Computed values

* gaseous Al(EtCp)Me2, name: (ethylcyclopentadienyl)dimethylaluminium: ωB97M-V//ωB97X-D3(BJ) cation energy change on optimisation from the neutral molecule's geometry -0.31 eV
* gaseous SiH3(CH2SiMe3), name: (trimethylsilylmethyl)silane: ωB97M-V//ωB97X-D3(BJ) cation energy change on optimisation from the neutral molecule's geometry -0.91 eV
* gaseous Rh(O2CH), name: (formato)rhodium: ωB97M-V//ωB97X-D3(BJ) cation energy change on optimisation from the neutral molecule's geometry -0.57 eV
* gaseous GeF(OH)3, name: fluorotrihydroxygermane: ωB97M-V//ωB97X-D3(BJ) cation energy change on optimisation from the neutral molecule's geometry -0.98 eV
* gaseous Ru(MeCp)2, name: bis(methylcyclopentadienyl)ruthenium: ωB97M-V//ωB97X-D3(BJ) cation energy change on optimisation from the neutral molecule's geometry -0.22 eV
* gaseous Rh(acac), name: (acetylacetonato)rhodium: ωB97M-V//ωB97X-D3(BJ) (remark: a ground state's spin is unsure; spin-contaminated) cation energy change on optimisation from the neutral molecule's geometry -0.15 eV, E(anion, optimized) − E(anion, neutral geometry) -0.20 eV
* gaseous acnac, name: the neutral radical of the 4-methylamino-3-penten-2-onato ligand: ωB97M-V//ωB97X-D3(BJ) positive-ion energy change on relaxing from the neutral's geometry (ion undergoes rearrangement) -2.79 eV, E(anion, optimized) − E(anion, neutral geometry) -0.45 eV
* gaseous Ta(NEtMe)3, name: tris(ethylmethylamido)tantalum: ωB97M-V//ωB97X-D3(BJ) cation energy change on optimisation from the neutral molecule's geometry -0.28 eV
* gaseous Ir(CO)(N2), name: carbonyl(dinitrogen)iridium: ωB97M-V//ωB97X-D3(BJ) cation energy change on optimisation from the neutral molecule's geometry -0.10 eV, E(anion, optimized) − E(anion, neutral geometry) -0.18 eV
* gaseous SnH3Et, name: ethyltrihydridotin: ωB97M-V//ωB97X-D3(BJ) energy change of the cation on relaxation from the neutral geometry (cation consists of weakly bound fragments) -1.38 eV
* gaseous Zn(SiCl3)Cl, name: chloro(trichlorosilyl)zinc: ωB97M-V//ωB97X-D3(BJ) cation energy change on optimisation from the neutral molecule's geometry -0.61 eV, E(anion, optimized) − E(anion, neutral geometry) -1.12 eV
* gaseous TeH(SMe), name: hydrido(methanethiolato)tellurium: ωB97M-V//ωB97X-D3(BJ) cation energy change on optimisation from the neutral molecule's geometry -0.56 eV